We ran r2SCAN on Ti2PtSiGe [I4/m, tetragonal] and found that its volume is 15.2 Å³/atom.
We ran MACE-MPA-0 (machine-learned potential) on Zn3GeO [Pm-3m, cubic] and found that its volume is 15.1 Å³/atom.